Computed values

Within PET-MAD-S 1.6 (machine-learned potential), ZnCd₃S₄ (space group Pm, monoclinic) (+1% biaxial strain in the (001) plane, other dimensions held) is found to have an energy relative to the unstrained cell of 2.077 meV/atom and a mean in-plane stress, positive in tension of 1.370 GPa. MgZnHf2O6 (space group R3) (-0.5% biaxial strain in the (11-20) plane) was studied in r2SCAN, where its energy relative to the unstrained cell equals 0.630 meV/atom and its mean in-plane stress, positive in tension equals -1.609 GPa. Within PET-MAD-S 1.6 (machine-learned potential), WTa₂CN₂ (space group Amm2, orthorhombic) (+2.4% biaxial strain in the (100) plane, other dimensions held) is found to have an energy relative to the unstrained cell of 25.04 meV/atom and a mean in-plane stress, positive in tension of 15.29 GPa. InSc2AlO6 (space group R3) (+1.5% biaxial strain in the (0001) plane) was studied in PBEsol (remark: doubtful: it includes the strain energy of another functional's geometry), where its energy relative to the unstrained cell equals -1.363 meV/atom.